Computed values

compound, symmetry, system, method, remark, result
bismuth selenide bromide, P21/m, -, DFT (LDA), -, median energy of optical excitations 3.563 eV
epsilon-tricobalt nitride, -, spins antiparallel between neighbouring (0001) planes, DFT-PBEsol, -, atomic volume 9.2 Å³/atom
Ag2MgSiTe4, I-42m, -, PET-OMAD-S (machine-learned potential), -, arithmetic mean of the Voigt and Reuss shear moduli 15.77 GPa; aggregate Young's modulus Y (VRH) 42.22 GPa; elastic stiffness constant C11 60.06 GPa; elastic stiffness constant C12 42.69 GPa; elastic stiffness constant C13 33.46 GPa; elastic stiffness constant C33 55.96 GPa
Al4SSe4Te, Pmm2, "+3% biaxial strain parallel to (100), zero out-of-plane strain", evGW@r²SCAN, -, calculated lowest direct band-gap energy E_dir 4.143 eV
SRO327, I4/mmm, shear strain of +1.8% between the [110] and [001] directions, PBEsol+DMFT, -, largest screened d-shell local moment in the paramagnetic phase 1.190 μB; largest instantaneous d-shell magnetic moment 1.833 μB; quasiparticle mass enhancement 1/Z 2.564
AlBaFO4Sr2, I4/mcm, under biaxial strain of -0.8% in the (110) plane, DFT (r2SCAN), -, hole effective mass (harmonic mean over directions) 1.877 m0; strain-induced change in total energy 1.252 meV per atom; mean in-plane normal stress in the tension-positive convention -1.714 GPa
ZrTi2SnSe8, P2, -, r²SCAN+D3(BJ), -, E_form -1.10 eV per atom
IrSi3Y, I4mm, -, hybrid DFT (HSE06), -, calculated energy band gap 0.00 eV
CaO6SeZr, P312, in the CaZrTeO6 lattice, DFT-PBEsol, -, elastic stiffness constant C33 85.27 GPa; elastic stiffness constant C44 28.36 GPa; ν (Hill average) 0.272; polycrystalline P-wave velocity 5.648 km s⁻¹; aggregate shear-wave velocity VS 3.159 km s⁻¹; Debye temperature (elastic) 437.9 K
GaAlPSb, P3m1, -, DFT (LDA), -, bulk modulus 66 GPa
C7H8N4Te, P21, under biaxial strain of -2% in the (010) plane, LAK, doubtful, hole effective mass (harmonic mean over directions) 5.492 m0
Mg3S2Se, R3m, -, DFT (r2SCAN), -, E_form -1.59 eV per atom